Calculated properties

Within r2SCAN+U, Sr3LaFe2O8 [Amm2] is found to have a B/G ratio of 1.81, a compressional wave velocity of 6.43 km/s, a transverse elastic wave velocity vt of 3.62 km/s, an average sound speed v_avg of 4.03 km/s, a θD of 505 K and a κL,min of 1.3 W/mK.
Within DFT-r2SCAN, Cr1 In1 Mg1 S4 [Imma] is found to have a B/G ratio of 2.43, a compressional wave velocity of 5.76 km/s, a transverse elastic wave velocity vt of 2.97 km/s, an average sound speed v_avg of 3.32 km/s, a θD of 360 K and a κL,min of 0.86 W/mK.
Hf1 La2 N2 Te2 [I4/mmm] was studied in DFT-r2SCAN, where its B/G ratio equals 1.27, its compressional wave velocity equals 4.01 km/s, its transverse elastic wave velocity vt equals 2.49 km/s, its average sound speed v_avg equals 2.74 km/s, its θD equals 287 K and its κL,min equals 0.62 W/mK.
C16H8Cl2Cu2N4O2 [P-1] was studied in r2SCAN+rVV10, where its B/G ratio equals 2.81, its compressional wave velocity equals 3.78 km/s, its transverse elastic wave velocity vt equals 1.86 km/s, its average sound speed v_avg equals 2.08 km/s, its θD equals 286 K and its κL,min equals 0.88 W/mK.